First-principles data

Q: What does r²SCAN give for BaLaPt2Si6 (space group No. 38)?
A: The net moment is 0.0 μB per atom.

Q: What does r²SCAN give for Ca2PbO4 (space group No. 227)?
A: The net moment is 0.0 μB per atom.

Q: What does r²SCAN give for Bi4TiS8 (space group No. 216)?
A: The net moment is 0.0 μB per atom.

Task: estimate the SCAN result for ZrWO4 (space group P21/c).
Answer: net moment 0.0 μB per atom

Task: estimate the vdW-DF3-opt2 result for Si31P2Se32S31 (space group No. 1).
Answer: net moment 0.0 μB per atom

Q: What does r²SCAN give for Lu17Ga18ZrO53N (space group No. 156)?
A: The net moment is 0.0 μB per atom.

Task: estimate the r²SCAN result for Sc2N (space group P63/mmc).
Answer: net moment 0.0 μB per atom

Q: What does r²SCAN+U give for Cr2O3 (space group R-3c)?
A: The net moment is 0.0 μB per atom.

Q: What does HSE give for InAlSb2 (space group No. 122)?
A: The net moment is 0.0 μB per atom.

Task: estimate the r²SCAN+rVV10 result for Sr3SnSe4 (space group No. 65).
Answer: net moment 0.0 μB per atom

Task: estimate the DFT-LDA result for GaTh2N2 (space group P4/nmm).
Answer: net moment 0.0 μB per atom

Task: estimate the HSE result for LiAgGeF6 (space group No. 163).
Answer: net moment 0.0 μB per atom

Q: What does r²SCAN give for Na4CuCl5 (space group No. 12)?
A: The net moment is 0.0 μB per atom.

Task: estimate the r²SCAN result for Y2Hf2N3F2 (space group R-3m).
Answer: net moment 0.0 μB per atom

Task: estimate the r²SCAN+rVV10 result for NaBi4S7 (space group P-3m1) (remark: the magnetic order is undecided).
Answer: net moment 0.1 μB per atom

Q: What does GGA-PBEsol give for V3WTe2 (space group C2/m)?
A: The net moment is 0.0 μB per atom.

Q: What does r²SCAN give for Hf6N2Te (space group No. 20)?
A: The net moment is 0.0 μB per atom.

Q: What does r²SCAN+rVV10 give for ZnInF3 (space group No. 221)?
A: The net moment is 0.0 μB per atom.

Q: What does r²SCAN give for NbNi4As2 (space group No. 136)?
A: The net moment is 0.0 μB per atom.

Q: What does r²SCAN give for Ta2W2Co2PbSn (space group No. 63)?
A: The net moment is 0.0 μB per atom.

Task: estimate the r²SCAN+rVV10 result for Sn3O4 (space group No. 60).
Answer: net moment 0.0 μB per atom

Task: estimate the r²SCAN result for PdInSb (space group P4/nmm).
Answer: net moment 0.0 μB per atom

Q: What does r²SCAN+U give for CuAl2BO6 (space group No. 62)?
A: The net moment is 0.0 μB per atom.

Task: estimate the r²SCAN result for Ba8Ta15TcO47F (space group No. 1) (remark: the magnetic order is undecided).
Answer: net moment 0.0 μB per atom

Q: What does r²SCAN give for BaIrGa3 (space group No. 74)?
A: The net moment is 0.0 μB per atom.

Q: What does r²SCAN give for Gd4SiO4(AsO4)3 (space group P-4m2) (remark: the magnetic order is undecided)?
A: The net moment is 0.0 μB per atom.

Q: What does r²SCAN give for Y2O2(CO3) (space group C2/c)?
A: The net moment is 0.0 μB per atom.

Task: estimate the r²SCAN+rVV10 result for Sr2TeBr2 (space group No. 166).
Answer: net moment 0.0 μB per atom

Q: What does r²SCAN give for GeS2 (space group No. 122)?
A: The net moment is 0.0 μB per atom.

Task: estimate the r²SCAN result for W2CoIn (space group No. 139).
Answer: net moment 0.0 μB per atom

Q: What does r²SCAN give for Sc4In2N3 (space group No. 164)?
A: The net moment is 0.0 μB per atom.

Task: estimate the GGA-PBEsol result for BaLaAlTiO6 (space group No. 100).
Answer: net moment 0.0 μB per atom